When the reaction Sn-O + HF → Sn-F + H-O of one molecule with one Sn-O bond in ZnSnO3 glass (at a representative 2.08 Å Sn–O bond, with the attacked Sn coordinated by 6 O, and the leaving O by 2 Zn and 2 Sn at 100°, 102° and 129° to that bond) is calculated with r2SCAN+rVV10 (remark: a learned potential made the glass; other bonds change too; the molecule falls apart with no barrier; the attacked bond doesn't fully break; includes a lasting rearrangement of the glass), the ZPE-corrected minus uncorrected reaction energy (both measured from the free gas and the empty glass) is 0.12 eV. When an O atom (neighbours Ga at 1.86 Å (which has 4 O), Ga at 1.90 Å (4 O), In at 2.09 Å (5 O); 2.36 Å from the defect) at an O vacancy holding one H (charge +1; as H on metal; the missing O was bonded to 1 In and 2 Ga; nearest metals Ga at 1.7 Å, In at 2.1 Å, Ga at 2.3 Å, Ga at 3.2 Å and Ga at 3.4 Å) in amorphous In-Ga oxide (In:Ga = 1:5) is calculated with DFT-r2SCAN (remark: such values missed their lab check; a learned potential made the glass), the ¹⁷O quadrupolar coupling constant C_Q is 6.33 MHz and the quadrupolar asymmetry is 0.29. We ran rev-vdW-DF2 on CH3OH(ads) → CH2OH(ads) + H(ads) on Mo(321) at a CO precoverage of 9.0 nm⁻² (supercell area of 1.11 nm²) (remark: not checked against measurements; the layer rearranges into a higher form than its reference, and a lower one may exist; the layer has a lower arrangement that the search missed; the search may have missed a lower arrangement of the layer) and found that its reaction energy for separately adsorbed reactants and products is 0.21 eV. When C on Si's site next to Mg on Si's site in 4H-SiC [P63mc] (on the quasi-cubic site of Si and the quasi-cubic site of Si, net spin 1 μB at charge -1 and 0 μB at charge -2) is calculated with DFT-HSE06 (remark: such values missed their lab check), the FWHM at 0 K of the luminescence from electron capture by a centre of charge -1 is 0.45 eV and the emission linewidth at 0 K for hole capture by the -2 charge state is 0.40 eV. We ran DFT-HSE06 on a near-interface Ge vacancy in SiO2/Si0.5Ge0.5(001) (Si0.5Ge0.5 pseudomorphic to Si) (depth in Si0.5Ge0.5 = 9.0 Å relative to interface 2, first-shell neighbours 2×Ge, 2×Si) (remark: one site in one model; one charge is only metastable; the defect moves or rebonds away from this site; this method missed its lab check) and found that its ε(-3/-4) − E_VBM, Si0.5Ge0.5 is 1.27 eV, its E_CBM(Si0.5Ge0.5) − ε(-3/-4) is -0.54 eV, its (-3/-4) charge transition level above the VBM of amorphous SiO2 is 5.97 eV and its E_CBM(a-SiO2) − ε(-3/-4) is 1.50 eV. We ran DFT (LDA) on B1-phase GaN with Li occupying 8.33% and Si occupying 16.7% of cation sites (stress-free, Ga36Si8Li4N48 SQS supercell, one configuration) (remark: the same calculation in HSE06 missed its lab check) and found that its calculated bandgap (counting any defect levels) is 1.15 eV. When an As dangling-bond centre with one As, one Ga and one In neighbour near the interface of Al2O3 and As-terminated In0.5Ga0.5As(001) (1.4 Å into the In0.5Ga0.5As from interface 2, the lower As-terminated (001) face of In0.5Ga0.5As against Al2O3, total charge -1, reaction: As-H → H in one of that atom's back bonds) is calculated with DFT-HSE06 (remark: one path at one site in one model; an end point may not be fully relaxed; not checked against measurements), the energy of the final state relative to the neutral passivated site alone and an electron at the conduction edge of In0.5Ga0.5As is 1.23 eV. When gaseous Co(SiH3)(CO) (name: carbonyl(silyl)cobalt) is calculated with G0W0@ωB97X-D3(BJ)//ωB97X-D3(BJ) (remark: not checked against measurements), the ionization energy of occupied level 7, counted from the highest, degenerate levels grouped is 11.0 eV, the ionization energy of occupied level 8, counted from the highest, degenerate levels grouped is 11.3 eV, the ionization energy of occupied level 9, counted from the highest, degenerate levels grouped is 11.4 eV, the ionization energy of occupied level 10, counted from the highest, degenerate levels grouped is 16.4 eV, the ionization energy of occupied level 11, counted from the highest, degenerate levels grouped is 16.5 eV and the ionization energy of occupied level 12, counted from the highest, degenerate levels grouped is 16.7 eV. When H3PO4-induced splitting of Si(OH)3-OSi(OH)2F (SiO2 model cluster) at its Si–O bond under aqueous conditions (3 additional explicit water molecules, 1 M etchant, associative mechanism) is calculated with r2SCAN-D4/SMD//B3LYP-D4 (remark: this method missed its lab check; the change with temperature is unreliable), the log10(k_Eyring/s⁻¹) per bond at 80 °C with 1 mol/L etchant is 2.1 and the log10(k_Eyring/s⁻¹) per bond at 160 °C with 1 mol/L etchant is 1.8. When Sr on the Hf site neighboring a missing O atom in monoclinic hafnium dioxide (charge -1, spin 1/2, on the O site with 3 Hf at a mean 2.08 Å, about C1 symmetry, nucleus: Hf with 6 O at 1.98 to 2.24 Å, 3.56 Å from the atom with the most spin) is calculated with DD-PBE0 on HSE06 geometries (remark: hardly checked against measurements for such a metal; the orbital term is left out, and may be large; the isotropic part lacks core polarization), the ¹⁷⁷Hf Fermi contact hyperfine interaction is 130 MHz and the ¹⁷⁷Hf dipolar HFC A_dip (A∥ = A_iso + 2A_dip) is 12.0 MHz. When Sn substituting for In at the In core of a 90° Shockley partial in indium(III) phosphide [F-43m, cubic] (Burgers vector 1/6⟨112⟩, line along ⟨110⟩, glide plane (111), core structure: glide set, with the double-period reconstruction, one defect per 16.7 Å of line) is calculated with HSE06 on r2SCAN geometries (remark: the same calculation in r2SCAN missed its lab check in Si; includes the potential of a charged line, which depends on the cell), the defect–dislocation binding energy for q = +1, positive for attraction is 0.84 eV. We ran r2SCAN-D4//rev-vdW-DF2 on the sublimation 1/2 Hg2(S2CNEt2)4(s) → HgC10H20N2S4(g) (molecular crystal, space group P21/c, 2 formula units per primitive cell) (remark: the same calculation in rev-vdW-DF2 missed its lab check on differences between like compounds) and found that its electronic energy change on sublimation (no vibrational terms) is 151.2 kJ/mol and its approximate solid-to-gas enthalpy change at 298 K (static energy change − 2RT) is 146.3 kJ/mol.